- tetragonal CaN4 (I4/mmm, tetragonal): r²SCAN bulk modulus 61 GPa
- orthorhombic Zn3HgSe4 (Pmn21, orthorhombic): r²SCAN+rVV10 bulk modulus 64 GPa
- orthorhombic PHF4 (Fmm2, orthorhombic): r²SCAN+rVV10 bulk modulus 13 GPa
- trigonal GaFe2 (P-3m1, trigonal): r²SCAN bulk modulus 159 GPa
- orthorhombic Nb2CaO4 (Pbcm, orthorhombic): r²SCAN bulk modulus 167 GPa
- monoclinic Al3AgCs2Te6 (C2/c, monoclinic): r²SCAN bulk modulus 23 GPa
- TiRuGe (P-62m): r²SCAN bulk modulus 201 GPa
- orthorhombic SnPbS3 (Pnma, orthorhombic): r²SCAN+rVV10 bulk modulus 37 GPa
- Mo10Re3Al (P4/mmm): r²SCAN bulk modulus 277 GPa
- tetragonal WCu2Te4 (I-42m, tetragonal): r²SCAN+rVV10 bulk modulus 26 GPa
- InGa3N4 (Cm): r²SCAN bulk modulus 177 GPa
- Cr3Si-type PtMo3: r²SCAN bulk modulus 282 GPa
- Cu2Ta4O11 (C2221): r²SCAN+U bulk modulus 181 GPa
- orthorhombic NiGeS (Pbca, orthorhombic): r²SCAN+rVV10 bulk modulus 128 GPa
- orthorhombic GaNb3C (Cmcm, orthorhombic): r²SCAN bulk modulus 209 GPa
- tetragonal Al2BiTe4 (P4/nnc, tetragonal): r²SCAN bulk modulus 18 GPa